Gd7Rh3 (P63mc); DFT-r2SCAN; gadolinium 5d occupation number per atom: 2.1; Gd 5d-band center vs. E_F (occupied states): -1.76 eV; gadolinium 4f occupation number per atom: 7.0; Gd 4f-band center vs. E_F (occupied states): -5.39 eV; rhodium 4d occupation number per atom: 8.4; Rh 4d-band center vs. E_F (occupied states): -2.57 eV
Zr2Ni2InBi (I-42d, #122); DFT-r2SCAN; zirconium electric field gradient (V_zz): -3.23 ×10²¹ V/m²; quadrupole asymmetry parameter for zirconium: 0.94; unsigned quadrupole coupling constant (QCC) of Zr: 13.7 MHz; highest nuclear quadrupole resonance frequency of zirconium: 3.67 MHz; nickel electric field gradient (V_zz): -3.30 ×10²¹ V/m²; quadrupole asymmetry parameter for nickel: 0.93
ZrNbRh6 (P6_3/mmc, #194); DFT-r2SCAN; ratio of absorption cross-section to particle volume for a small sphere suspended in water at wavelengths of 400 to 700 nm: 7.8 μm²/μm³; ratio of absorption cross-section to particle volume for a small sphere suspended in water at wavelengths of 700 to 1350 nm: 4.2 μm²/μm³
NdOsSi3 (I4mm, #107); DFT-r2SCAN; L*: 78; a* coordinate in CIELAB color space: -1; CIELAB b*: -1; C*_ab: 2
Na3LiTh2S6 (C2/m, #12); r²SCAN shifted to the HSE06 gap; refractive index at 589 nm normal to the ab plane: 2.22; refractive index n along [010] at λ = 589 nm: 2.34; index of refraction for a-polarized light (589 nm): 2.35
C12H16K2MgN12O16 (C2/m, #12); r²SCAN+rVV10; enthalpy of formation: -0.9 eV/atom
KGaSnTe3 (Cmcm, #63); r²SCAN+rVV10; Sn 5s-band center vs. E_F (occupied states): -5.99 eV; tin 5p occupation number per atom: 1.9; tellurium 5s occupation number per atom: 1.7; Te 5s-band center vs. E_F (occupied states): -11.33 eV; tellurium 5p occupation number per atom: 4.5; Te 5p-band center vs. E_F (occupied states): -2.78 eV
TiCu4Al (Cmmm, #65); DFT-r2SCAN; first-neighbor distance r(Cu–Cu): 2.49 Å; shortest Cu–Al bond length: 2.56 Å; shortest Ti–Cu bond length: 2.56 Å
MgMnInO4 (P4_122, #91); DFT-HSE06; calculated E_g (direct): 2.88 eV
Li4Pt2PbSn (P-4m2, #115); DFT-r2SCAN; DOS at E_F with SOC: 0.33 per eV per atom
FrGdZnSe3 (Cmcm, #63); r²SCAN+rVV10 shifted to the HSE06 gap; refractive index extrapolated to infinite wavelength: 2.32; ε_inf: 5.36; refractive index n (λ = 589 nm): 2.46; long-wavelength Δn: 0.113; Δn at 589 nm: 0.147; Abbe number V_d: 12
Ca3Pt8Sb (R3m); DFT-r2SCAN; Ca 3d contribution to N(E_F) in states per eV per Ca atom: 0.18; Pt 5d contribution to N(E_F) in states per eV per Pt atom: 0.45; Sb 5s contribution to N(E_F) in states per eV per Sb atom: 0.018; Sb 5p contribution to N(E_F) in states per eV per Sb atom: 0.86